With r2SCAN+U, we obtain for the (0 0 1) face of monoclinic nickel pyrovanadate (P2_1/c) a specific surface energy of 0.86 J/m².
With r²SCAN, we obtain for the (1 0 0) face of orthorhombic W2NiRh2Ir3 (Amm2) (NM calculation) a specific surface energy of 2.67 J/m².
Calculations on the (0 0 1) face of tetragonal MgTiCu (P4/nmm) with r²SCAN yield a specific surface energy of 0.85 J/m².
Calculations on the (1 0 1) face of tetragonal WIr (P4/mmm) with r²SCAN yield a specific surface energy of 2.92 J/m².
Calculations on the (0 0 1) face of monoclinic ZnAlTaO5 (Cc) with r²SCAN (remark: may be polar) yield a specific surface energy of 1.57 J/m².
Calculations on the (0 1 0) face of monoclinic ordered Sc0.125Ga0.875N (Cm) with r²SCAN yield a specific surface energy of 2.23 J/m².
With r²SCAN, we obtain for the (0001) face of rhombohedral CsRb2Bi2Nb3O12 (R-3m) a specific surface energy of 0.08 J/m².
Calculations on the (10-10) face of hexagonal Ba2Sr3Rh9P7 (P-6) with r²SCAN yield a specific surface energy of 0.73 J/m².
Calculations on the (21-30) face of kappa-Zr9Mo4O3 with r²SCAN yield a specific surface energy of 2.10 J/m².
With r²SCAN, we obtain for the (1 0 0) face of cubic PbMg2O4 (Fd-3m) a specific surface energy of 1.16 J/m².
With r²SCAN, we obtain for the (5 0 1) face of orthorhombic ordered BeGe0.4Si0.6N2 (C222) a specific surface energy of 2.53 J/m².
With r²SCAN, we obtain for the (0 0 1) face of tetragonal CaCdW2O8 (I-4) a specific surface energy of 0.57 J/m².
Calculations on the (1 1 2) face of tetragonal Li4Cu2Zn7Al4Se16 (I-42m) with r²SCAN (remark: may be polar) yield a specific surface energy of 0.56 J/m².
With r²SCAN, we obtain for the (0 0 1) face of tetragonal TaNi2Pt (I4/mmm) (NM calculation) a specific surface energy of 2.59 J/m².
With r²SCAN, we obtain for the (01-12) surface of Ti2Os (P-3m1) a specific surface energy of 2.36 J/m².
Calculations on the (001) surface of K2Ca3Co8Ge8 (I4/mmm) with r2SCAN+rVV10 yield a specific surface energy of 0.16 J/m².